Calculated properties

crystal & space group & method & volume [Å³/atom] \\
\hline
CoCu3 & P-6m2 & MACE-MPA-0 (machine-learned potential) & 11.7 \\
Hg4SrS5 & R-3m, rhombohedral & PET-OMAD-S (machine-learned potential) & 21.4 \\